Simulation summary

Crystal  Symmetry  Case  Method  Remark  Transverse orbital magnetoresistance Δρ/ρ (averaged over three axes, with field times mean free path at 100 T nm) [%]  Transverse orbital magnetoresistance Δρ/ρ (averaged over three axes, with field times mean free path at 1000 T nm) [%]  Longitudinal orbital magnetoresistance Δρ/ρ (averaged over three axes, with field times mean free path at 100 T nm) [%]  Longitudinal orbital magnetoresistance Δρ/ρ (averaged over three axes, with field times mean free path at 1000 T nm) [%]
Zr$_{5}$Pd$_{9}$P$_{7}$  Amm2  DFT-r2SCAN optimised structure, a$_{0}$ < c$_{0}$ < b$_{0}$  PBEsol + Boltzmann transport with a constant mean free path  not checked against measurements  3.3  73  1.6  27
YRh3Si2  P6/mmm  r2SCAN structure  PBEsol + Boltzmann transport with a constant mean free path  not checked against measurements  1.6  31  0.62  12